DFT results

Calculations on AgAl₂Hf₂Ni₃ (space group P4̄m2) with PET-OMat-S (machine-learned potential) (remark: without LO-TO splitting) yield a maximum zone-center phonon frequency (no LO-TO splitting) of 283 1/cm.
With r²SCAN, we obtain for InRu₂Ta (space group Fm3̄m) (remark: without LO-TO splitting) a maximum zone-center phonon frequency (no LO-TO splitting) of 231 1/cm.